{"compound": "FeMn", "space_group": "#221", "method": "PBEsol", "net moment [μB per atom]": 1.54}
{"compound": "CsFeS2", "space_group": "#71", "system": "ε_[010] = +1.5%, uniaxial", "method": "r2SCAN", "net moment [μB per atom]": 0.00}